Simulation summary

C (carbon) (Fd-3m, No. 227), ($\mathrm{Be_{C}}$–$\mathrm{Al_{C}}$) defect complex, charge 0, spin 1/2, about Cs symmetry, nucleus: C with 4 C at 1.53 to 1.55 Å, 2.41 Å from the atom with the most spin | PBEsol on HSE06 geometries | isotropic ¹³C hyperfine coupling constant 12.2 MHz | axial component b of the carbon-13 hyperfine tensor (A∥ = a + 2b) 3.70 MHz | N↑ − N↓ in the atom's Voronoi cell 0.026 electrons
amorphous InGaZnO_x (In/Ga/Zn molar ratio 1/3/6), O atom (bonded to 1 In and 2 Zn at 1.84 to 2.05 Å), defect-free, quenched sample 8 | LAK on r²SCAN geometries (remark: such values missed their lab check; a learned potential made the glass) | C_Q(¹⁷O) 4.67 MHz
hydroxylated m-HfO$_2$(-111) termination (per nm²: 2.3 terminal OH, 2.3 μ-OH, 2.3 H$_2$O), O atom (bonded to H and C; accepting an H bond from O, donating an H bond to O) of intact adsorbed hexafluoroacetylacetone (enol), coverage 0.76 per nm² | PBEsol ΔSCF on r²SCAN+rVV10 geometries (remark: not checked against measurements; at best metastable, as a reacted form is lower; a bond of the surface opens) | O 1s binding energy shift referenced to the O bonded to H and C in gas-phase Hhfac -2.82 eV
hexafluorobutadiene adsorbed on α-cristobalite SiO2(101) with 4.9 F per nm², coverage 0.61 per nm², intact | r²SCAN+rVV10 (remark: not checked against measurements) | ΔE$_{ads}$ (negative means binding) -0.48 eV